DFT results

| formula | theory | remark | result |
|---|---|---|---|
| amorphous aluminum magnesium oxynitride (Mg/(Al+Mg) = 0.3, N/(N+O) = 0.45) | r²SCAN with HSE06's shift | a learned potential made the glass | calculated Tauc gap 3.820 eV; refractive index at 633 nm 1.870 |
| a-Ge0.44S0.56 | r²SCAN with HSE06's shift | a learned potential made the glass; this method failed a lab check: Tauc gap, between like materials | calculated Tauc gap 1.388 eV |
| amorphous Si55B45 oxynitride with 37% N | r²SCAN with HSE06's shift | a learned potential made the glass | calculated Tauc gap 5.121 eV; refractive index at 633 nm 1.667 |
| amorphous Ge15Se77Te8 | r²SCAN with HSE06's shift | a learned potential made the glass; this method failed a lab check: Tauc gap, between like materials | calculated Tauc gap 1.418 eV |
| a-In0.09Ge0.1As0.29Se0.52 | r²SCAN with HSE06's shift | a learned potential made the glass; this method failed a lab check: Tauc gap, between like materials | calculated Tauc gap 1.400 eV |
| a-Si0.08As0.48Te0.18Se0.26 | r²SCAN with HSE06's shift | a learned potential made the glass; this method failed a lab check: Tauc gap, between like materials | calculated Tauc gap 1.095 eV |
| amorphous Ge31Ga9Se33Te27 | r²SCAN with HSE06's shift | a learned potential made the glass; this method failed a lab check: Tauc gap, between like materials | calculated Tauc gap 0.726 eV |
| a-Sn0.8Si0.2O2 | r²SCAN with HSE06's shift | a learned potential made the glass | calculated Tauc gap 2.678 eV; refractive index at 633 nm 1.950 |
| amorphous Ga59Al23W13Sn5 oxide | r²SCAN with HSE06's shift | a learned potential made the glass | calculated Tauc gap 4.394 eV; refractive index at 633 nm 1.856 |
| a-P0.15Te0.3Se0.55 | r²SCAN with HSE06's shift | a learned potential made the glass; this method failed a lab check: Tauc gap, between like materials | calculated Tauc gap 1.031 eV |
| a-Ta0.58Si0.29Zr0.13O2.29 | r²SCAN with HSE06's shift | a learned potential made the glass | calculated Tauc gap 4.980 eV; refractive index at 633 nm 1.921 |
| amorphous Ge27Se45Te28 | r²SCAN with HSE06's shift | a learned potential made the glass; this method failed a lab check: Tauc gap, between like materials | calculated Tauc gap 1.177 eV |
| amorphous yttrium zirconium lanthanum silicon oxynitride (Zr/(Y+Zr+La+Si) = 0.27, La/(Y+Zr+La+Si) = 0.19, Si/(Y+Zr+La+Si) = 0.07, N/(N+O) = 0.23) | r²SCAN with HSE06's shift | a learned potential made the glass | calculated Tauc gap 3.671 eV; refractive index at 633 nm 2.192 |
| a-Al0.63Si0.22B0.15O1.61 | r²SCAN with HSE06's shift | a learned potential made the glass | calculated Tauc gap 6.135 eV; refractive index at 633 nm 1.595 |
| a-Si0.62B0.26Ge0.12O1.87 | r²SCAN with HSE06's shift | a learned potential made the glass | calculated Tauc gap 6.553 eV; refractive index at 633 nm 1.501 |
| a-Hf0.55Si0.37Zr0.08O2 | r²SCAN with HSE06's shift | a learned potential made the glass | calculated Tauc gap 5.808 eV; refractive index at 633 nm 1.841 |